Calculated properties

When a slab cut parallel to the (11-20) plane of intermetallic CoCuSn<sub>4</sub> (thickness ≈ 9 Å, indexed as {110} in the underlying cubic cell, Al substituted for the outermost Sn) is calculated with DFT-PBEsol (remark: doubtful), the mean density of states in a window of roughly ±0.2 eV centred on E<sub>F</sub> is 0.539 states/eV per atom.
When the (001) surface of zirconium zinc oxide Zr<sub>3</sub>Zn<sub>2</sub>O [P4<sub>1</sub>32] (3.6 Å thick) is calculated with optPBE-vdW, the mean density of states in a window of roughly ±0.2 eV centred on E<sub>F</sub> is 1.024 states/eV per atom.
We ran DFT-HSE06 on the (001) surface of intermetallic AgCu<sub>3</sub>In [P-1] (18.2 Å thick) and found that its mean density of states in a window of roughly ±0.2 eV centred on E<sub>F</sub> is 0.264 states/eV per atom.
When the (101) surface of Ca5Pd4Ag [P4/mmm] (6.9 Å film) is calculated with DFT-PBEsol (remark: doubtful), the mean density of states in a window of roughly ±0.2 eV centred on E<sub>F</sub> is 0.458 states/eV per atom.
When the (010) surface of NbTi5C6 [C2/m] (9.2 Å film) is calculated with v2-sregTM, the mean density of states in a window of roughly ±0.2 eV centred on E<sub>F</sub> is 0.398 states/eV per atom.
When the (001) surface of vanadium aluminum selenide V<sub>4</sub>AlSe<sub>8</sub> [F-43m] (15.1 Å thick) is calculated with DFT-PBEsol, the mean density of states in a window of roughly ±0.2 eV centred on E<sub>F</sub> is 0.397 states/eV per atom, the spin polarization near E<sub>F</sub> is 9.46 % and the maximum spin magnetic moment on a single atom is 1.309 μ_B.
When intermetallic Co<sub>4</sub>Ni [Immm] is calculated with DFT-PBEsol, the mean density of states in a window of roughly ±0.2 eV centred on E<sub>F</sub> is 1.095 states/eV per atom, the spin polarization near E<sub>F</sub> is -72.21 %, the Hill-averaged shear modulus G<sub>H</sub> is 114.6 GPa, the aggregate Young's modulus Y (VRH) is 296.7 GPa, the maximum spin magnetic moment on a single atom is 1.683 μ_B and the isotropic Poisson ratio (VRH) is 0.294.
When a slab cut parallel to the (001) plane of Ir<sub>2</sub>O<sub>2</sub>F<sub>3</sub> (~11 Å thick, indexed on the ordered crystal's axes, outermost F replaced by Cl) is calculated with DFT (LDA) (remark: doubtful: the cells may be in different spin or electronic states, so their differences needn't come from the stated change), the mean density of states in a window of roughly ±0.2 eV centred on E<sub>F</sub> is 0.556 states/eV per atom.
When the (11-20) surface of Nb<sub>4</sub>SnC<sub>2</sub>S [P-6m2] (8.1 Å thick) is calculated with HISS, the mean density of states in a window of roughly ±0.2 eV centred on E<sub>F</sub> is 0.430 states/eV per atom.
We ran DFT-PBEsol on intermetallic ScTiCo<sub>2</sub> [Fm-3m] and found that its mean density of states in a window of roughly ±0.2 eV centred on E<sub>F</sub> is 0.703 states/eV per atom, its Fermi-surface average of v<sub>F</sub> is 3.383 10⁵ m/s, its spin polarization near E<sub>F</sub> is 23.57 %, its Hill-averaged shear modulus G<sub>H</sub> is 63.29 GPa, its aggregate Young's modulus Y (VRH) is 166.3 GPa and its elastic stiffness constant C<sub>11</sub> is 247.1 GPa.
We ran DFT-HSE06 on the (001) surface of zirconium palladium antimonide ZrPdSb [Pnma] (4.0 Å thick) and found that its mean density of states in a window of roughly ±0.2 eV centred on E<sub>F</sub> is 0.540 states/eV per atom.
When the (010) surface of intermetallic PdZn<sub>5</sub> [Cmmm] (11.5 Å thick) is calculated with DFT-r2SCAN (remark: doubtful), the mean density of states in a window of roughly ±0.2 eV centred on E<sub>F</sub> is 0.247 states/eV per atom.
When intermetallic Ti<sub>3</sub>Co<sub>2</sub>Ga<sub>3</sub> [P-62m] is calculated with DFT-r2SCAN, the mean density of states in a window of roughly ±0.2 eV centred on E<sub>F</sub> is 0.454 states/eV per atom.
When Co2Ag3Cu [P3m1] is calculated with HSE12s, the mean density of states in a window of roughly ±0.2 eV centred on E<sub>F</sub> is 0.266 states/eV per atom, the spin polarization near E<sub>F</sub> is -12.70 % and the maximum spin magnetic moment on a single atom is 1.969 μ_B.
When intermetallic Hf<sub>5</sub>Rh<sub>4</sub>Cu [P4/mmm] is calculated with optB88-vdW, the mean density of states in a window of roughly ±0.2 eV centred on E<sub>F</sub> is 0.775 states/eV per atom.
We ran AM05 on the (110) surface of intermetallic TiCoNiCu [P4mm] (6.3 Å thick) and found that its mean density of states in a window of roughly ±0.2 eV centred on E<sub>F</sub> is 0.922 states/eV per atom, its spin polarization near E<sub>F</sub> is -27.30 % and its maximum spin magnetic moment on a single atom is 0.479 μ_B.
When intermetallic CaLa<sub>2</sub>Ag<sub>6</sub> [P6/mmm] is calculated with DFT-PBEsol, the mean density of states in a window of roughly ±0.2 eV centred on E<sub>F</sub> is 0.755 states/eV per atom, the Hill-averaged shear modulus G<sub>H</sub> is 17.35 GPa, the aggregate Young's modulus Y (VRH) is 47.28 GPa, the elastic stiffness constant C<sub>11</sub> is 110.6 GPa, the elastic stiffness constant C<sub>12</sub> is 79.16 GPa and the elastic stiffness constant C<sub>13</sub> is 44.08 GPa.
When the (10-10) surface of intermetallic CoNi<sub>2</sub>Ga<sub>6</sub> [P-3m1] (13.8 Å thick) is calculated with DFT-r2SCAN, the mean density of states in a window of roughly ±0.2 eV centred on E<sub>F</sub> is 0.521 states/eV per atom.
When the (0001) surface of intermetallic Fe<sub>4</sub>CoGa<sub>2</sub> [R-3m] (11.6 Å thick) is calculated with DFT-HSE06, the mean density of states in a window of roughly ±0.2 eV centred on E<sub>F</sub> is 0.289 states/eV per atom, the spin polarization near E<sub>F</sub> is -27.34 % and the maximum spin magnetic moment on a single atom is 3.237 μ_B.
We ran MVS on the (110) surface of intermetallic MnRh<sub>2</sub>Al [Fm-3m] (4.2 Å thick) and found that its mean density of states in a window of roughly ±0.2 eV centred on E<sub>F</sub> is 0.637 states/eV per atom and its maximum spin magnetic moment on a single atom is 4.107 μ_B.
We ran DFT-PBEsol on the (100) surface of barium zinc silicide BaZn<sub>2</sub>Si<sub>2</sub> [I4/mmm] (4.4 Å thick) and found that its mean density of states in a window of roughly ±0.2 eV centred on E<sub>F</sub> is 0.377 states/eV per atom.
When the lanthanum palladium copper germanide La<sub>2</sub>PdCuGe<sub>2</sub> [P-6m2] is calculated with r2SCAN+SOC, the mean density of states in a window of roughly ±0.2 eV centred on E<sub>F</sub> is 0.491 states/eV per atom.
When the (110) surface of intermetallic RuRh<sub>2</sub>NiAl<sub>4</sub> [P4mm] (6.3 Å thick) is calculated with DFT-r2SCAN, the mean density of states in a window of roughly ±0.2 eV centred on E<sub>F</sub> is 0.409 states/eV per atom.
When the (110) surface of Ti2Rh [I4/mmm] (4.3 Å film) is calculated with DFT-r2SCAN, the mean density of states in a window of roughly ±0.2 eV centred on E<sub>F</sub> is 1.337 states/eV per atom.
We ran MS-PBEl on CaCu2Al [R3m] and found that its mean density of states in a window of roughly ±0.2 eV centred on E<sub>F</sub> is 0.463 states/eV per atom and its Fermi-surface average of v<sub>F</sub> is 6.382 10⁵ m/s.
We ran DFT-PBEsol on Rh4NiIn5 [P4/mmm] and found that its mean density of states in a window of roughly ±0.2 eV centred on E<sub>F</sub> is 0.441 states/eV per atom, its Hill-averaged shear modulus G<sub>H</sub> is 55.65 GPa, its aggregate Young's modulus Y (VRH) is 150.2 GPa, its elastic stiffness constant C<sub>11</sub> is 225.1 GPa, its elastic stiffness constant C<sub>12</sub> is 122.2 GPa and its elastic stiffness constant C<sub>13</sub> is 153.2 GPa.
When intermetallic Cu<sub>2</sub>Ni<sub>3</sub>Sn<sub>2</sub> [Cm] is calculated with DFT-HSE06, the mean density of states in a window of roughly ±0.2 eV centred on E<sub>F</sub> is 0.438 states/eV per atom.
We ran DFT-HSE06 on the (100) surface of Zr2PtGa2 [P4/mbm] (9.7 Å film) and found that its mean density of states in a window of roughly ±0.2 eV centred on E<sub>F</sub> is 0.451 states/eV per atom.
When the (110) surface of Ca5Ga [P4/mmm] (10.6 Å film) is calculated with DFT-r2SCAN, the mean density of states in a window of roughly ±0.2 eV centred on E<sub>F</sub> is 0.873 states/eV per atom.
When the (001) surface of TaPd2 [I4/mmm] (8.4 Å film) is calculated with r2SCAN+SOC, the mean density of states in a window of roughly ±0.2 eV centred on E<sub>F</sub> is 0.858 states/eV per atom.
We ran DFT (LDA) on the (110) surface of zirconium tin telluride ZrSnTe<sub>4</sub> [Imma] (14.0 Å thick) and found that its mean density of states in a window of roughly ±0.2 eV centred on E<sub>F</sub> is 0.339 states/eV per atom.
We ran DFT-r2SCAN on the (10-10) surface of intermetallic ZrNiAuAl [P-3m1] (11.0 Å thick) and found that its mean density of states in a window of roughly ±0.2 eV centred on E<sub>F</sub> is 0.599 states/eV per atom.